r2SCAN+DMFT at 600 K with a fixed double counting run on CsCl-type ScCo, double counting: fixed, bands: r2scan, kelvin: 600, wavelength: 5000 finished: paramagnetic gap from the DMFT optics calculation = 0.0 eV, DMFT-calculated reflectivity R at λ = 5000 nm = 88 %, share of incident solar energy absorbed by a flat surface in DMFT = 43.7 % [experimental value: ScCo (CsCl type, Pm-3m): band gap 0 eV (a metal, no gap)]
r2SCAN+DMFT at 600 K with no U on the anions run on cubic niobium nitride (NbN) in Fm-3m, double counting: following, bands: r2scan, kelvin: 600, wavelength: 633 finished: paramagnetic gap from the DMFT optics calculation = 0.0 eV, DMFT-calculated reflectivity R at λ = 633 nm = 90 %, DMFT-calculated visible light transmission (VLT) through a 10 nm layer = 35 % [experimental value: NbN (δ, cubic, Fm-3m): band gap 0 eV (a metal, no gap)]
r2SCAN+DMFT at 600 K with a fixed double counting run on MnCo3Ge2 in P-3m1, double counting: fixed, bands: r2scan, kelvin: 600, wavelength: 5000 finished: paramagnetic gap from the DMFT optics calculation = 0.0 eV, DMFT-calculated reflectivity R at λ = 5000 nm = 82 %, optical absorption coefficient α at λ = 5000 nm (DMFT) = 24.0 per μm, DMFT optical conductivity integrated up to 0.5 eV, normalized to the band-structure value = 69 %, share of incident solar energy absorbed by a flat surface in DMFT = 43.8 %, light transmittance τv (metal film, thickness 10 nm, DMFT) = 25 %
r2SCAN+DMFT at 600 K with a fixed double counting run on orthorhombic LuMnSi in Pnma, double counting: fixed, kelvin: 600, wavelength: 633 finished: paramagnetic gap from the DMFT optics calculation = 0.0 eV, DMFT-calculated reflectivity R at λ = 633 nm = 47 %, optical absorption coefficient α at λ = 633 nm (DMFT) = 51.0 per μm, DMFT optical conductivity integrated up to 0.5 eV, normalized to the band-structure value = 92 %, DMFT solar absorptance of a flat metal surface = 49 %, light transmittance τv (metal film, thickness 10 nm, DMFT) = 30 %